DFT results

[PBEsol] ordered KAg2Cl2I0.5Br0.5 (Pm, #6): average distance from K to its 6 nearest neighbors = 3.287 angstrom
[PBEsol] KAgSb2S4 (C2): average distance from K to its 6 nearest neighbors = 3.051 angstrom, average distance from Ag to its 6 nearest neighbors = 3.047 angstrom